crystal & space group & system & method & remark & result \\
\hline
RhNi3 & Pm-3m & (111) surface, 8.2 Å film & HSEsol & doubtful: it includes the strain energy of another functional's geometry & surface energy 1.52 J/m² \\
Na2AgAsS4 & I-4 & (100) surface, 7.0 Å film & DFT-LDA & - & electron affinity 4.33 eV \\
LaYAl2 & P4/mmm & Pb substituting for Al, 1 in 16 & optB88-vdW & - & density of states within about 0.4 eV of the Fermi level 0.522 states/eV per atom \\
B₂Co₅Ga & Immm & - & r²SCAN & doubtful: it relaxed to a cell whose proportions differ from the given one's by over 8% & density of states within about 0.4 eV of the Fermi level 0.536 states/eV per atom; spin polarisation near the Fermi level -44.70 %; shear modulus (Hill average) 97.56 GPa; Young's modulus (Hill average) 253.0 GPa; largest spin moment on one atom 1.839 μB; Poisson's ratio (Hill average) 0.297 \\
AsFrLi₂ & Pmmn & (010) facet, 14.1 Å slab & HSE & - & ionization potential 2.95 eV \\
AuLa₂OP₂ & C2/m & (110) facet, 11.9 Å slab & HSEsol+SOC & - & ionization potential 3.09 eV \\
CdHg₂Se₃ & Cc & - & HSE & - & calculated widest gap near the Fermi level 0.376 eV; calculated gap between filled and empty levels 0.376 eV \\
FeSi-type AlPd & - & vanadium on the palladium site, 3.12% V substitution & GGA-PBEsol & - & spin polarisation near the Fermi level 8.05 %; net spin moment of the cell 2.921 μB; largest spin moment on one atom 2.174 μB \\
Cu₅NiPt₂ & Pmmm & neutral antisite copper on the platinum sublattice (Cu_Pt), 32-atom supercell, referenced to the pure elements & GGA-PBEsol & - & defect formation energy 0.40 eV \\
As₄CdIn₂Si & I-42m & - & WC & - & energy of formation -0.14 eV per atom \\
Pd₃S & Cmcm & phosphorus on the sulfur site (P_S), 25% P substitution & HSE & - & density of states within about 0.4 eV of the Fermi level 0.343 states/eV per atom \\
IrNiSi₄ & R-3m & - & r2SCAN+SOC & - & density of states within about 0.4 eV of the Fermi level 0.214 states/eV per atom \\
ordered InP₀.₇₅Sb₀.₂₅ & - & (11-20) slab, ≈11-Å-thick layer, film plane {110} in the underlying cubic frame, outermost Sb exchanged for Bi & HSE & - & calculated smallest direct gap 1.382 eV \\
FePSe & P21/c & Pb substituting for P, 1 in 12 & SOGGA & doubtful: it includes the strain energy of another functional's geometry & substitution energy 2.76 eV \\
Al₂As₃Ga & Pmn2₁ & (100) facet, 12.1 Å slab & mTASK & - & ionization potential 5.53 eV \\
Al₃Co₂Hf₃Rh & P-62m & - & HSE & - & calculated band gap 0.00 eV \\
Fe₄Pt₃Re & Fmm2 & - & GGA-PBEsol & not the ground state; doubtful & density 16.02 g/cm³; mean distance to the nearest neighbour 2.540 Å; lattice constant a 5.329 Å; lattice constant b 8.473 Å; lattice constant c 9.136 Å; mean distance from Re to its 12 nearest neighbours 2.631 Å \\
As₄CaIn₂Sr₂ & P-1 & - & BEEF-vdW & - & calculated widest gap near the Fermi level 0.267 eV; calculated gap between filled and empty levels 0.267 eV \\
Ba₂IrO₆Zn & Fm-3m & chlorine on the oxygen site (Cl_O), 1 in every 18 substituted & BEEF-vdW & not the ground state; doubtful & net spin moment of the cell 2.02 μB; largest spin moment on one atom 1.462 μB \\
ScBr3 & R-3 & sheet, 4 layers & HSE06+D3 & doubtful: the cell may not be fully relaxed & cleavage energy 0.16 J/m² \\
ordered InSe₀.₇₅S₀.₂₅ & - & antimony on the selenium site (Sb_Se) (site 3 of 3) in a sheet, 1 in every 12 substituted & HSE & - & calculated widest gap near the Fermi level 1.153 eV; calculated gap between filled and empty levels 0.847 eV; net spin moment of the cell 1 μB; largest spin moment on one atom 0.382 μB \\
B1 InP & - & iron on the indium site (Fe_In), 12.5% Fe substitution & r²SCAN & - & density of states within about 0.4 eV of the Fermi level 0.509 states/eV per atom; spin polarisation near the Fermi level -4.04 %; net spin moment of the cell 3.569 μB; largest spin moment on one atom 3.379 μB \\
Ag₂CuSe₄Sn & I-4 & neutral tin monovacancy (V_Sn), calculated in a cell of 32 atoms & r²SCAN & - & mean outward shift of the defect site's first shell of neighbours -0.210 Å; largest shift of a host atom 0.271 Å \\
CuNiRhTa & I-4m2 & ruthenium on the rhodium site (Ru_Rh), 20% Ru substitution & TM & - & density of states within about 0.4 eV of the Fermi level 0.501 states/eV per atom \\
Lu₄O₁₂Zr₃ & P1 & scandium on the lutetium site (Sc_Lu) (site 4 of 4), 25% Sc substitution & LC-ωPBE+SOC & - & calculated widest gap near the Fermi level 11.54 eV; calculated gap between filled and empty levels 11.54 eV \\
Al₃Ga₃InN₇ & Cm & - & r²SCAN & - & mean electron mass 0.23 electron masses \\
HgPt & - & (110) slab, slab thickness of about 8 Å & LDA (VWN) & - & calculated band gap 0.00 eV \\
Al₂Pd₉V & P4/mmm & - & rMS-RPBEl & - & density of states within about 0.4 eV of the Fermi level 0.627 states/eV per atom \\
ordered Mg₀.₄Cd₀.₂Zn₀.₄Te & I-4m2 & (100) facet, 6.7 Å slab & GGA-PBEsol & - & electron affinity 3.72 eV \\
Heusler Pd₂ScSn & - & (110) facet, 9.2 Å slab & GGA-PBEsol & - & density of states within about 0.2 eV of the Fermi level 0.638 states/eV per atom \\
MgCoPd6 & P4/mmm & Cd substituting for Pd (next to 4 Mg and 8 Pd), 1 in 24 & HSE & - & density of states within about 0.4 eV of the Fermi level 0.503 states/eV per atom; spin polarisation near the Fermi level -36.68 %; net spin moment of the cell 14.06 μB; largest spin moment on one atom 2.571 μB \\
CoBr2 & P-3m1 & sheet, 2 layers & vdW-DF-cx+U+SOC & - & largest spin moment on one atom 2.639 μB; largest orbital moment on one atom, in size 0.154 μB \\